Calculations on Ti<sub>9</sub>Ta<sub>3</sub>Sn<sub>3</sub>C<sub>8</sub>Bi<sub>3</sub> (Pm) with DFT (r2SCAN) yield an average volume per atom of 15.5 Å³/atom.